Computed values

Crystal & System & Method & Remark & Result \\
\hline
indium gallium oxide (amorphous, 1 In per 5 Ga) & O atom (bonded to 1 In and 2 Ga; 2.56 Å from the defect) at an O vacancy holding two H (charge 0; as two H on metals; the missing O was bonded to 1 In and 3 Ga; nearest metals Ga at 2.1 Å, Ga at 2.1 Å, In at 2.3 Å, Ga at 2.8 Å and In at 3.5 Å) & r²SCAN & such values missed their lab check; a learned potential made the glass & electric quadrupole coupling constant C_Q of the O-17 nucleus 5.34 MHz; quadrupolar asymmetry parameter ηQ 0.11 \\
amorphous InGaZnO4 (cooled at 3 K/ps) & O atom (bonded to 1 In and 3 Zn; 2.98 Å from the defect) at an O vacancy (charge +2; the missing O was bonded to 1 In, 1 Ga and 1 Zn; nearest metals Zn at 2.3 Å, Zn at 2.8 Å, Ga at 3.0 Å, Ga at 3.0 Å and In at 3.2 Å) & HSE06 on r2SCAN geometries & such values missed their lab check; a learned potential made the glass & electric quadrupole coupling constant C_Q of the O-17 nucleus -3.04 MHz \\
indium zinc oxide (amorphous, 1 In per 2 Zn) & O atom (bonded to 2 In and 2 Zn at 1.96 to 2.23 Å), melt-quench model no. 1, without defects & LAK on r2SCAN geometries & such values missed their lab check; a learned potential made the glass & electric quadrupole coupling constant C_Q of the O-17 nucleus -1.76 MHz \\
a-InGaZnO (In:Ga:Zn = 3:1:1) & O atom (bonded to 2 In, 1 Ga and 1 Zn at 1.87 to 2.33 Å), melt-quench model no. 1, without defects & LAK on r2SCAN geometries & such values missed their lab check; a learned potential made the glass & electric quadrupole coupling constant C_Q of the O-17 nucleus 3.73 MHz \\
a-InGaZnO (In:Ga:Zn = 5:1:3) & O atom (bonded to 1 In, 1 Ga and 1 Zn; 2.91 Å from the defect) at interstitial H (charge -1; as H on metal; nearest metals Zn at 1.7 Å, Ga at 1.7 Å, Zn at 2.8 Å, Zn at 2.9 Å and Ga at 3.1 Å) & r²SCAN & such values missed their lab check; a learned potential made the glass; usually not the lowest form at this charge; includes a lasting rearrangement of the glass & electric quadrupole coupling constant C_Q of the O-17 nucleus 5.48 MHz; quadrupolar asymmetry parameter ηQ 0.49 \\
a-InGaZnO (In:Ga:Zn = 2:2:1) & O atom (bonded to 2 In, 1 Ga and 1 Zn at 1.94 to 2.24 Å) (the 2nd highest in coupling of 3 such), melt-quench model no. 1, without defects & r²SCAN & such values missed their lab check; a learned potential made the glass & electric quadrupole coupling constant C_Q of the O-17 nucleus 1.83 MHz; quadrupolar asymmetry parameter ηQ 0.60 \\
amorphous In-Ga-Zn oxide (In:Ga:Zn = 2:1:1) & O atom (bonded to 3 In and 1 Zn; 3.90 Å from the defect) at interstitial H (charge -1; as a hydroxyl; nearest metals In at 2.4 Å, In at 2.6 Å, Zn at 2.6 Å, In at 2.6 Å and In at 3.3 Å) & r²SCAN & such values missed their lab check; a learned potential made the glass; it may ionize in a larger cell; metals trap two of the electrons, and in HSE06 such forms are almost never as stable as charge +1 & electric quadrupole coupling constant C_Q of the O-17 nucleus -1.84 MHz; quadrupolar asymmetry parameter ηQ 0.64 \\
indium zinc oxide (amorphous, 1 In per 3 Zn) & O atom (of a hydroxyl; neighbours Zn at 1.94 Å (which has 4 O), Zn at 2.07 Å (4 O), In at 2.38 Å (6 O); H at 0.973 Å; 0.97 Å from the defect) at interstitial H (charge -1; as a hydroxyl; nearest metals In at 2.4 Å, Zn at 2.5 Å, Zn at 2.6 Å, Zn at 2.8 Å and Zn at 2.9 Å) & LAK on r2SCAN geometries & such values missed their lab check; a learned potential made the glass; it may ionize in a larger cell; metals trap two of the electrons, and in HSE06 such forms are almost never as stable as charge +1; includes a lasting rearrangement of the glass & electric quadrupole coupling constant C_Q of the O-17 nucleus -6.20 MHz; quadrupolar asymmetry parameter ηQ 0.40 \\
a-InGaZnO (In:Ga:Zn = 1:3:2) & O atom (bonded to 2 Ga and 1 Zn; 3.78 Å from the defect) at interstitial H (charge -1; as a hydroxyl; nearest metals Zn at 2.4 Å, In at 2.7 Å, In at 2.8 Å, Ga at 2.8 Å and Ga at 3.0 Å) & r²SCAN & such values missed their lab check; a learned potential made the glass; it may ionize in a larger cell; metals trap two of the electrons, and in HSE06 such forms are almost never as stable as charge +1 & electric quadrupole coupling constant C_Q of the O-17 nucleus 4.92 MHz; quadrupolar asymmetry parameter ηQ 0.67 \\
a-InGaZnO (In:Ga:Zn = 5:1:6) & O atom (bonded to 2 In and 2 Zn; 3.60 Å from the defect) at an O vacancy (charge 0; the missing O was bonded to 3 In; nearest metals In at 1.3 Å, In at 2.2 Å, In at 3.0 Å, Zn at 3.3 Å and In at 3.3 Å) & LAK on r2SCAN geometries & such values missed their lab check; a learned potential made the glass; includes a lasting rearrangement of the glass & electric quadrupole coupling constant C_Q of the O-17 nucleus -1.10 MHz \\
a-InGaZnO (In:Ga:Zn = 2:3:1) & O atom (bonded to 1 In and 2 Ga; 2.86 Å from the defect) at interstitial H (charge -1; as a hydroxyl; nearest metals Ga at 2.5 Å, Ga at 2.6 Å, Ga at 2.6 Å, In at 2.9 Å and In at 2.9 Å) & HSE06 on r2SCAN geometries & such values missed their lab check; a learned potential made the glass; it may ionize in a larger cell; metals trap two of the electrons, and in HSE06 such forms are almost never as stable as charge +1 & electric quadrupole coupling constant C_Q of the O-17 nucleus 4.93 MHz \\
a-InGaZnO (In:Ga:Zn = 4:2:3) & O atom (neighbours In at 2.01 Å (which has 4 O), In at 2.17 Å (6 O), In at 2.30 Å (6 O), Zn at 2.32 Å (5 O); 2.28 Å from the defect) at an O vacancy (charge +2; the missing O was bonded to 2 In and 1 Zn; nearest metals Zn at 2.0 Å, In at 2.4 Å, In at 2.6 Å, In at 3.1 Å and Zn at 3.1 Å) & HSE06 on r2SCAN geometries & such values missed their lab check; a learned potential made the glass & electric quadrupole coupling constant C_Q of the O-17 nucleus -3.46 MHz; quadrupolar asymmetry parameter ηQ 0.68 \\